An ordered monolayer of the carboxylic acid C12H24O3 (R-COOH → RCOO* + ½ H2, R = 11-hydroxyundecyl) on clean W(110) (surface density 3.54 molecules per nm², 1 in each cell) was studied in rev-vdW-DF2 (remark: not checked against measurements), where its work function of the bare surface equals 5.07 eV.
An ordered monolayer of the carboxylic acid C7HF5O2 (R-COOH → RCOO* + ½ H2, R = pentafluorophenyl) on bare Cu(111) (3.64 molecules per nm², 2 per cell) was studied in optB88-vdW on rev-vdW-DF2 geometries (remark: not checked against measurements; noisy by about 0.05 eV), where its work function of the bare surface equals 5.06 eV.
Within BEEF-vdW on rev-vdW-DF2 geometries, an ordered monolayer of the carboxylic acid C13H10O2 (R-COOH → RCOO* + ½ H2, R = biphenyl-4-yl) on clean Mo(110) (surface density 4.09 molecules per nm², 2 in each cell) (remark: not checked against measurements) is found to have a work function of the bare surface of 4.80 eV.